According to r2SCAN, the GeN2Ti3 (20-21) surface (space group P63/mmc, No. 194) has a surface formation energy of 1.7 J/m².
At the r2SCAN level, Ba4O6Tc (space group P4/mmm, No. 123) shows a theoretical band gap Eg of 1.3 eV.
At the r2SCAN+rVV10 level, the orthorhombic silicon diselenide (110) surface shows a surface formation energy of 0.1 J/m².
At the HSE06 level, AgBr3GaH2Si3 (space group C2/m, No. 12) shows a theoretical Eg (direct) of 2.21 eV.
As measured, VS (phase not stated) has a formation enthalpy of -188 kJ/mol (298 K). According to r2SCAN+rVV10, VS (vanadium monosulfide) (space group Pmmn, No. 59) has an E_f of -1.2 eV/atom.
At the r2SCAN level, Mo2N11NaSc2Ti6 (space group R-3m, No. 166) shows an E_f of -1.6 eV/atom.
According to the study of a defect (r2SCAN, against HSE06's band edges), arsenic incorporated on the selenium sublattice in GaLiMgSe4Sr (space group I-4, No. 82) has an E_form (mid-gap Fermi level, growth conditions favoring the defect) of 1.39 eV.
At the r2SCANh level, O24P6TaTeTi2 (space group R3, No. 146) shows a theoretical band gap including spin-orbit coupling of 2.58 eV, a theoretical density of 3.51 g/cm^3 and an energy relative to competing phases of 22 meV per atom.